formula & space group & system & method & remark & result \\
\hline
zinc-blende GaAs & F-43m & Si on Ga's site, in its lowest form at each charge & r2SCAN meta-GGA & - & relaxation volume (charge +1, Fermi level at the valence band top) -1.8 Å³; relaxation volume (charge +1, Fermi level at the conduction band bottom) 16.0 Å³; slope of the formation energy with tensile biaxial strain in the (001) plane (charge +1, Fermi level at the valence band top) 9 meV/%; slope of the formation energy with tensile strain under uniaxial stress along [110] (charge +1, Fermi level at the valence band top) 4 meV/% \\
baddeleyite-type hafnium dioxide & - & hydrogen interstitial complexed with substitutional nitrogen on the oxygen site, global-minimum configuration found for each charge state & HSE06 hybrid DFT & not checked against measurements & relaxation volume (charge +2, Fermi level at the valence band top) 3.1 Å³; relaxation volume (charge +2, Fermi level at the conduction band bottom) 3.2 Å³; slope of the formation energy with tensile biaxial strain in the (001) plane (charge +2, Fermi level at the valence band top) -24 meV/%; slope of the formation energy with tensile strain under uniaxial stress along [100] (charge +2, Fermi level at the valence band top) 28 meV/% \\
Ti & P63/mmc & interstitial H, most stable site, H next to 6 Ti & r2SCAN meta-GGA & rough, from a coarse k-mesh & relaxation volume 2.1 Å³ \\
B4 zinc(II) oxide & - & missing zinc atom complexed with substitutional gallium on the zinc site, most stable configuration on the diffusion path & DFT (PBEsol) & a rival form or path lies close; not checked against measurements & relaxation volume (charge -1, Fermi level at the valence band top) -0.8 Å³; relaxation volume (charge -1, Fermi level at the conduction band bottom) -2.4 Å³ \\
rock-salt ZrN & Fm-3m & vanadium (V, which isn't a vacancy) on Zr's site & RPBE & not checked against measurements & relaxation volume -4.6 Å³; local moment on the solute 1.7 μB; change in the total moment from the defect 1.6 μB; slope of the formation energy with tensile biaxial strain in the (001) plane 107 meV/%; slope of the formation energy with tensile strain under uniaxial stress along [100] 44 meV/% \\
wurtzite GaN & P63mc & Sb on Ga's site, in its lowest form at each charge & DD-r²SCAN & not checked against measurements & relaxation volume (charge 0) 11.3 Å³; slope of the formation energy with tensile biaxial strain in the (001) plane (charge 0) -131 meV/%; slope of the formation energy with tensile strain under uniaxial stress along [100] (charge 0) -44 meV/% \\
WC-type tantalum mononitride & - & substitutional cadmium on the tantalum site & r2SCAN meta-GGA & not checked against measurements & relaxation volume 3.8 Å³; slope of the formation energy with tensile biaxial strain in the (001) plane -207 meV/%; slope of the formation energy with tensile strain under uniaxial stress along [100] -73 meV/% \\
NbSi2 & P6222 & off-center B on Nb's site & r2SCAN meta-GGA & - & relaxation volume (243-site supercell) -3.4 Å³; distance from the defect atom to the nearest Si atom 1.98 Å; displacement of the B defect atom from the center of its site 1.22 Å; Bader charge of the B defect atom -1.06 e \\
Al3Sc & Pm-3m & Cu on Al's site at the antiphase boundary on (111), with a shift of 1/2[1-10] & r²SCAN (VASP) & - & relaxation volume (far from the fault) -3.7 Å³ \\
anatase titania & - & substitutional tin on the titanium site, global-minimum configuration found for each charge state & DD-r²SCAN & not checked against measurements & relaxation volume (charge +1, Fermi level at the valence band top) 8.3 Å³; relaxation volume (charge +1, Fermi level at the conduction band bottom) 8.1 Å³ \\
4H-carborundum & - & oxygen interstitial complexed with substitutional phosphorus on the carbon site, global-minimum configuration found for each charge state & HSE06 hybrid DFT & not checked against measurements & relaxation volume (charge -1, Fermi level at the valence band top) 21.8 Å³; relaxation volume (charge -1, Fermi level at the conduction band bottom) 21.4 Å³; slope of the formation energy with tensile biaxial strain in the (001) plane (charge -1, Fermi level at the valence band top) -523 meV/%; slope of the formation energy with tensile strain under uniaxial stress along [100] (charge -1, Fermi level at the valence band top, minimum over orientations) -211 meV/%; slope of the formation energy with tensile strain under uniaxial stress along [100] (charge -1, Fermi level at the valence band top, maximum over orientations) -198 meV/% \\
beta-Si3N4 & P63/m & Rh on Si's site, in its lowest form at each charge & DD-r²SCAN & not checked against measurements & relaxation volume (charge +1, Fermi level at the valence band top) 5.3 Å³; relaxation volume (charge +1, Fermi level at the conduction band bottom) 7.6 Å³; slope of the formation energy with tensile biaxial strain in the (001) plane (charge +1, Fermi level at the valence band top) -105 meV/%; slope of the formation energy with tensile strain under uniaxial stress along [100] (charge +1, Fermi level at the valence band top, minimum over orientations) -78 meV/%; slope of the formation energy with tensile strain under uniaxial stress along [100] (charge +1, Fermi level at the valence band top, maximum over orientations) 8 meV/% \\
2H-aluminium nitride & - & substitutional strontium on the aluminum site, global-minimum configuration found for each charge state & r2SCAN meta-GGA & not checked against measurements & relaxation volume (charge -1, Fermi level at the valence band top) 17.0 Å³; relaxation volume (charge -1, Fermi level at the conduction band bottom) 10.2 Å³; slope of the formation energy with tensile biaxial strain in the (001) plane (charge -1, Fermi level at the valence band top) -469 meV/%; slope of the formation energy with tensile strain under uniaxial stress along [100] (charge -1, Fermi level at the valence band top) -167 meV/% \\
ZrSi2 & Cmcm & Co on Si's site, the 4c Si site whose nearest neighbor is Si at 2.60 Å & r2SCAN meta-GGA & it's magnetic in only some functionals & relaxation volume (216-site supercell) -1.5 Å³; distance from the defect atom to the nearest Si atom 2.49 Å; displacement of the Co defect atom from the center of its site 0.19 Å; Bader charge of the Co defect atom -0.26 e; local magnetic moment of the Co defect atom along the cell's 1.62 μB \\
Al$_{3}$Nb (niobium trialuminide) & I4/mmm, #139 & fluorine interstitial, D0₂₂ phase & r2SCAN meta-GGA & - & relaxation volume (256-site supercell) 13.4 Å³; distance from the defect atom to the nearest Al atom 1.80 Å \\
Mo & Im-3m & B on Mo's site & r2SCAN meta-GGA & - & relaxation volume (216-site supercell) -6.6 Å³; distance from the defect atom to the nearest Mo atom 2.46 Å; displacement of the B defect atom from the center of its site 0.48 Å; Bader charge of the B defect atom -0.77 e \\